Calculated properties

| Crystal | Symmetry | Case | Functional | Remark | Result |
|---|---|---|---|---|---|
| Ba6Au3AsP2 | #71 | - | AM05 | doubtful | conduction-band effective mass 0.13 mₑ |
| PbCd4S3Se2 | #12 | substitutional Cl impurity at the Se site (Cl_Se), 1 of 10 replaced | r²SCAN | - | a 13.26 Å; lattice constant b 3.981 Å; unit-cell parameter c 9.815 Å; ⟨d⟩ from the doped site to its 6 NNs 2.959 Å; volumetric strain based on volume per atom 0.206 % |
| BaCrS2 | P4/nmm | Cu substituting for Cr, 1 in 8 | r2SCAN+rVV10 | - | M_tot per cell 3.047 Bohr magnetons; highest spin magnetic moment among all atomic sites 3.358 Bohr magnetons |
| Mg3TiNi4 | #123 | (110) slab, 4.2 Å thick film | GGA-PBEsol | - | density of electronic states g(E) within roughly 0.2 eV on either side of the Fermi level 0.863 states/eV per atom |